Computed values

Crystal & Symmetry & Functional & Remark & Formation enthalpy [eV atom⁻¹] & experiment \\
\hline
CrTaSe4 & No. 65 & GGA-PBEsol & doubtful: it includes the strain energy of another functional's geometry & -0.5 & - \\
ordered In0.875Al0.125As & No. 25 & PET-OMAD-S (machine-learned potential) & - & -0.2 & - \\
TaW3CN3 & No. 156 & GGA-PBEsol & - & -0.5 & - \\
MgS & No. 186 & GGA-PBE & - & -1.4 & MgS (rock-salt, Fm-3m): formation enthalpy = -351 kJ/mol, or -1.82 eV/atom (298 K) \\